{"formula": "Pd7SnP2Te2", "sg": "#139", "xc": "PET-OMat-S (machine-learned potential)", "bulk modulus [GPa]": 109}